Cd$_2$ZrO$_4$ in P4$_3$22, no. 95 | GGA-PBEsol (remark: doubtful) | hole mass (harmonic mean over directions) 1.650 m_e
Ge2Bi2Se5 in Cm | r²SCAN+rVV10 | hole mass (harmonic mean over directions) 0.378 m_e
Sr4Te3Se5 in P1 | r²SCAN | hole mass (harmonic mean over directions) 1.003 m_e | energy of mixing from SrSe2 and SrTe2 in the C2/c structure 18.03 meV/atom
Be3HgS4 in P-43m | r²SCAN | hole mass (harmonic mean over directions) 0.534 m_e | shear modulus (Hill average) 40.78 GPa | Young's modulus (Hill average) 105.6 GPa | elastic constant C11 128.0 GPa | elastic constant C12 64.47 GPa | elastic constant C44 48.18 GPa
MgCdSSe in Pm | r²SCAN+SOC (remark: doubtful) | hole mass (harmonic mean over directions) 0.748 m_e
Ag$_4$AlGaB$_2$S$_8$ in C2, no. 5 | HSE06 | hole mass (harmonic mean over directions) 0.865 m_e | energy of mixing from Ag2GaBS4 and Ag2AlBS4 in the I-4 structure -0.033 meV/atom
Mg2BrI3 in Pm | LDA | hole mass (harmonic mean over directions) 0.659 m_e | shear modulus (Hill average) 12.35 GPa | Young's modulus (Hill average) 31.17 GPa | Poisson's ratio (Hill average) 0.262
SrZn$_4$O$_5$ in C2/m, no. 12 | r²SCAN (remark: doubtful) | hole mass (harmonic mean over directions) 0.909 m_e
SrCa2In2As4 in C2/m | MS1 (remark: doubtful) | hole mass (harmonic mean over directions) 0.277 m_e
MgAl$_2$S$_4$ in I$\bar{4}$2m, no. 121 | SCAN | hole mass (harmonic mean over directions) 1.165 m_e
AlVO$_4$ in Fd$\bar{3}$m, no. 227 | GGA-PBEsol | hole mass (harmonic mean over directions) 1.398 m_e
TeAsCl in P6$_3$mc, no. 186, freestanding sheet, 2-layer stack | r²SCAN+D3(BJ) | hole mass (harmonic mean over directions) 0.841 m_e
Ba2Mg2BiAsH2 in P21/m | MS-PBEl | hole mass (harmonic mean over directions) 0.448 m_e
Ba$_4$Si$_2$Te$_7$S in Pm, no. 6 | GGA-PBEsol (remark: doubtful) | hole mass (harmonic mean over directions) 0.960 m_e
BaInAlTe$_4$ in P4/nbm, no. 125 | r²SCAN | hole mass (harmonic mean over directions) 0.758 m_e
Zn$_3$STe$_2$ in Imm2, no. 44 | r²SCAN+SOC | hole mass (harmonic mean over directions) 0.243 m_e
In$_4$TaNb$_3$O$_{16}$ in C2, no. 5 | r²SCAN | hole mass (harmonic mean over directions) 3.194 m_e | energy of mixing from InTaO4 and InNbO4 in the C2 structure -0.328 meV/atom
CdAl$_4$As$_4$Se in R3m, no. 160 | r²SCAN | hole mass (harmonic mean over directions) 0.306 m_e
Cs$_3$KNa$_4$Se$_2$Te$_2$ in I4mm, no. 107 | PBEsol+D3(BJ) | hole mass (harmonic mean over directions) 0.965 m_e
CdAt$_2$ in R$\bar{3}$m, no. 166, freestanding sheet, 2-layer stack | r²SCAN+D3(BJ) | hole mass (harmonic mean over directions) 0.488 m_e
Li$_2$RaGeTe$_4$ in I$\bar{4}$2m, no. 121 | r²SCAN | hole mass (harmonic mean over directions) 0.599 m_e
NaLiMgZrSe$_4$ in P2/m, no. 10 | GGA-PBEsol | hole mass (harmonic mean over directions) 0.415 m_e | shear modulus (Hill average) 26.73 GPa | Young's modulus (Hill average) 66.85 GPa | highest zone-centre vibration of the computed cell 286.0 cm⁻¹ | energy of mixing from Na2MgZrSe4 and Li2MgZrSe4 in the P2/m structure 18.65 meV/atom | Poisson's ratio (Hill average) 0.251
rutile-type ZrO2 in P42/mnm | r²SCAN | hole mass (harmonic mean over directions) 1.940 m_e
Rb$_2$SrZn$_2$Se$_2$S$_2$ in Cm, no. 8 | GGA-PBEsol | hole mass (harmonic mean over directions) 0.843 m_e | energy of mixing from Rb2SrZn2S4 and Rb2SrZn2Se4 in the C2/m structure 4.408 meV/atom
YWN$_3$ in C2/m, no. 12 | GGA-PBEsol (remark: doubtful: the gap is so narrow that the bands may be inverted) | hole mass (harmonic mean over directions) 0.822 m_e
Mg$_2$Zn$_5$Hg$_3$S$_6$Se$_4$ in C2, no. 5 | r²SCAN | hole mass (harmonic mean over directions) 0.365 m_e | energy of mixing from MgZn4S3Se2 and MgHg4S3Se2 in the I-4m2 structure 1.490 meV/atom
Cs$_2$AgCoI$_6$ in P$\bar{3}$m1, no. 164 | HSE06 (remark: doubtful) | hole mass (harmonic mean over directions) 1.682 m_e
Al$_2$NP in Pmc2$_1$, no. 26 | r²SCAN | hole mass (harmonic mean over directions) 0.449 m_e
Na2LaSbTe3S in Pm | r²SCAN+D3(BJ)-ATM | hole mass (harmonic mean over directions) 0.480 m_e
LiCuIn$_4$P$_2$S$_4$ in Pmn2$_1$, no. 31 | GGA-PBEsol (remark: doubtful: the gap is so narrow that the bands may be inverted) | hole mass (harmonic mean over directions) 0.246 m_e
trigonal K2RbI3 in P-3m1 | r²SCAN | hole mass (harmonic mean over directions) 1.148 m_e
Cs$_2$MgCrH$_6$ in P$\bar{3}$m1, no. 164 | GGA-PBEsol (remark: doubtful: the gap is so narrow that the bands may be inverted) | hole mass (harmonic mean over directions) 2.532 m_e